Computed values

1. Sn2Ge3SeTe4 (No. 160), (11-20) slab, film thickness 6.5 Å: HSE06 hybrid DFT (remark: doubtful: the cell's symmetry or starting geometry may have kept it from a lower structure) average nearest-neighbor distance ⟨dNN⟩ 2.693 Å, slab thickness between the outermost nuclei 4.209 Å, shortest interatomic contact 2.525 Å
2. Na4La2TcReN8 (No. 5): HSE06 hybrid DFT absorption edge at α = 10 μm⁻¹ 2.916 eV, reflectance at 589 nm 21.03 %, index of refraction at 589 nm 2.694, Im(ñ) at 589 nm 0.000, index of refraction at 193 nm 2.193, Im(ñ) at 193 nm 1.134
3. LaLuW3O12 (No. 9): LAK absorption edge at α = 10 μm⁻¹ 4.619 eV, reflectance at 589 nm 13.25 %, index of refraction at 589 nm 2.144, Im(ñ) at 589 nm 0.000, index of refraction at 193 nm 2.130, Im(ñ) at 193 nm 1.052
4. CaSb2F12 (No. 5), sheet, thickness of 2 layers: r2SCAN+D3(BJ) energy of cleavage 0.19 J m⁻²
5. purple gold, (311) film, with a thickness of about 13 Å: HSE06 hybrid DFT D(E) averaged from about 0.2 eV below to about 0.2 eV above EF 0.369 states/eV per atom
6. Cd3ZnS2Te2 (No. 156), (11-20) slab, film thickness 10.7 Å: HSE06 hybrid DFT electron affinity χ 3.78 eV
7. Zr4FeCu3 (No. 123): PET-OMat-S (machine-learned potential) E_form -0.14 eV atom⁻¹
8. Ca3Mg4Sc (No. 123), (110) slab, film thickness 8.0 Å: PET-OMAD-S (machine-learned potential) surface energy σ 0.62 J m⁻²